First-principles data

formula & symmetry & system & functional & remark & result \\
\hline
Sc$_4$TeS$_3$Se & No. 2 & - & r²SCAN & - & average DOS within approximately ±0.4 eV of the Fermi level 0.440 states/eV per atom; formation energy referenced to the C2/m phases of Sc$_4$Te$_4$Se and Sc$_4$S$_4$Se 11.92 meV per atom \\
312 MAX phase Zr$_3$C$_2$Sn & - & - & HSE & - & average DOS within approximately ±0.4 eV of the Fermi level 0.222 states/eV per atom \\
V$_6$MoFe & No. 123 & neutral Fe-on-vanadium antisite (site 2 of 3), 32-site supercell & r²SCAN-L & - & average DOS within approximately ±0.4 eV of the Fermi level 0.986 states/eV per atom \\
Zr$_{13}$Re$_2$Te$_{12}$ & No. 1 & dopants close together & r²SCAN+D3(BJ)-ATM+SOC & - & average DOS within approximately ±0.4 eV of the Fermi level 0.569 states/eV per atom \\
CrRhNi2 & F222 & - & r²SCAN & doubtful & average DOS within approximately ±0.4 eV of the Fermi level 1.127 states/eV per atom; largest local magnetic moment (spin contribution) 2.581 Bohr magnetons \\
Ta$_8$PdIr$_{23}$ & No. 123 & - & r²SCAN & - & average DOS within approximately ±0.4 eV of the Fermi level 0.348 states/eV per atom \\
Sc$_6$Ag$_5$Sn & No. 71 & - & r²SCAN & - & average DOS within approximately ±0.4 eV of the Fermi level 0.851 states/eV per atom \\
Hf6NO & R-3 & P substituting for N, 1 in 4 & SOGGA11 & - & average DOS within approximately ±0.4 eV of the Fermi level 0.491 states/eV per atom \\
CoNi$_3$CuAl$_5$ & No. 99 & Au-on-Ni substitution (site 1 of 3), on 1 of 12 sublattice sites & GGA-PBEsol & - & average DOS within approximately ±0.4 eV of the Fermi level 0.397 states/eV per atom; spin polarisation in the vicinity of the Fermi level 2.46 %; net spin magnetic moment per cell 1.566 Bohr magnetons; largest local magnetic moment (spin contribution) 0.456 Bohr magnetons \\
Cr$_3$Ge & No. 223 & Cd-on-Ge substitution, on 1 of 8 sublattice sites & GGA-PBEsol & - & average DOS within approximately ±0.4 eV of the Fermi level 0.750 states/eV per atom \\
Ni2CuAl3 & P21/m & - & AM05 & - & average DOS within approximately ±0.4 eV of the Fermi level 0.294 states/eV per atom \\
Sr2RuRhSi2 & P-4m2 & - & GGA-PBEsol & - & average DOS within approximately ±0.4 eV of the Fermi level 0.527 states/eV per atom; G$_H$ 31.14 GPa; Young's modulus (Voigt–Reuss–Hill average) 72.42 GPa; second-order elastic constant C$_{11}$ 161.8 GPa; second-order elastic constant C$_{12}$ 52.82 GPa; second-order elastic constant C$_{13}$ 21.34 GPa \\